First-principles data

Within r2SCAN, a (V_O + 2F) defect near the interface of orthorhombic Hf0.5Zr0.5O2(100) on an amorphous Al2O3 layer (distance from interface 1 into the amorphous Al2O3: 0.7 Å) (remark: one site in one model; shallow levels aren't counted) is found to have a thermodynamically stable charge state at EF = E_VBM of orthorhombic Hf0.5Zr0.5O2 of 1 e and a most stable charge state for EF at the conduction band minimum of orthorhombic Hf0.5Zr0.5O2 of 0.00 e.
Within HISS, interstitial O near the interface of orthorhombic Hf0.5Zr0.5O2(100) on amorphous SiO2 (4.8 Å into the amorphous SiO2 from interface 1, bonded to 2 Si at charge 0, bonded to 2 Si at charge -2) (remark: one site in one model; shallow levels aren't counted; the defect moves or rebonds away from this site; its depth differs with its charge) is found to have a thermodynamically stable charge state at EF = E_VBM of orthorhombic Hf0.5Zr0.5O2 of 0.00 e and a most stable charge state for EF at the conduction band minimum of orthorhombic Hf0.5Zr0.5O2 of -2 e.